O₆Si₂Ti in C2, +0.8% (001) biaxial strain | DFT (PBEsol) | computed direct band gap 4.285 eV